First-principles data

Calculations on LaY2In [Immm] with r²SCAN yield an average Bader volume of La of 31.0 Å^3, an average Bader volume of Y of 26.6 Å^3 and an average Bader volume of In of 41.4 Å^3.

With r²SCAN, we obtain for Ca2 Pd1 Rh1 Zn1 [Imm2, orthorhombic] a bare Drude plasma energy of 4.63 eV, an unscreened plasma energy (minimum over polarisation directions) of 3.86 eV, a position of the lowest plasmon resonance of 8.91 eV, a Q_LSP (−ε′/ε″) at 633 nm of 0.13, a solar energy absorption of an opaque layer of 45 % and a luminous transmittance T_lum for a 10 nm thin film of 36 %.

Calculations on indium metal [R-3m, rhombohedral] with r²SCAN yield an absorption cross section per particle volume (C_abs/V) for a small sphere immersed in water, 400 to 700 nm of 3.1 μm²/μm³ and an absorption cross section per particle volume (C_abs/V) for a small sphere immersed in water, 700 to 1350 nm of 0.79 μm²/μm³.

Calculations on Y2Pd4Zn3 [Cmce] with r²SCAN yield an yttrium 4d occupation number per atom of 2.1, an Y 4d-band center vs. EF (occupied states) of -2.67 eV, a palladium 4d occupation number per atom of 9.4, a Pd 4d-band center vs. EF (occupied states) of -3.37 eV, a zinc 3d occupation number per atom of 10 and a Zn 3d-band center vs. EF (occupied states) of -7.40 eV.

Calculations on As3 Ca3 In1 [Pnma, orthorhombic] with HSE yield a calculated smallest direct gap of 1.36 eV and a calculated band gap with SOC of 1.27 eV.

Calculations on La1 Mg2 Ru1 [Pnma, orthorhombic] with r²SCAN yield an EFG tensor eigenvalue Vzz for La of 19.6 ×10²¹ V/m², a (Vxx − Vyy)/Vzz at the La site of 0.62, an absolute value of the nuclear quadrupole coupling constant of lanthanum of 97.8 MHz, a highest nuclear quadrupole resonance frequency of lanthanum of 20.1 MHz, an EFG tensor eigenvalue Vzz for Mg of 2.20 ×10²¹ V/m² and a (Vxx − Vyy)/Vzz at the Mg site of 0.71.

With r²SCAN, we obtain for Y4IrGa3 [Pmm2] a bare Drude plasma energy of 2.81 eV, an unscreened plasma energy (minimum over polarisation directions) of 1.33 eV, a position of the lowest plasmon resonance of 13.85 eV, a Q_LSP (−ε′/ε″) at 633 nm of 0.05, a solar energy absorption of an opaque layer of 44 % and a luminous transmittance T_lum for a 10 nm thin film of 30 %.

With r2SCAN+U, we obtain for O10 Th4 U1 [R-3m, rhombohedral] an energy above hull (E_hull) of 8 meV per atom and a density ρ of 10.15 g/cc.